Simulation summary

Calculations on the (010) surface plane of SrPdNiGa₅ (space group #44) (17.8 Å slab) with PET-OMat-S (machine-learned potential) yield a surface energy per unit area of 0.8 J/m².

Calculations on the (110) surface plane of NiAu₄Zn₃ (space group #123) (8.8 Å slab) with DFT-r2SCAN yield a surface energy per unit area of 1.0 J/m².

Calculations on the (110) surface plane of Mg₄ZnIn₅ (space group #123) (6.7 Å slab) with PET-OMat-S (machine-learned potential) yield a surface energy per unit area of 0.5 J/m².

With MS-B86bl, we obtain for the (11-20) surface of Sr2CuSi (space group R3m) (6.2 Å film) (remark: doubtful: it includes the strain energy of another functional's geometry) a surface energy per unit area of 0.6 J/m².

With DFT (LDA), we obtain for the (100) surface plane of MnCoSn₄ (space group #97) (12.9 Å slab) (remark: doubtful: it includes the strain energy of another functional's geometry) a surface energy per unit area of 1.2 J/m².

Calculations on the (110) surface plane of Mg₄ZnSn₃ (space group #123) (11.3 Å slab) with rev-vdW-DF2 (remark: doubtful: it includes the strain energy of another functional's geometry) yield a surface energy per unit area of 0.6 J/m².

Calculations on the (001) surface plane of scheelite LiYF₄ (13.3 Å slab) with vdW-DF-cx (remark: doubtful: it includes the strain energy of another functional's geometry) yield a surface energy per unit area of 0.8 J/m².

Calculations on the (101̄0) surface plane of ZrPd₄Al₃ (space group #166) (3.8 Å slab) with HSEsol (remark: doubtful: it includes the strain energy of another functional's geometry) yield a surface energy per unit area of 1.8 J/m².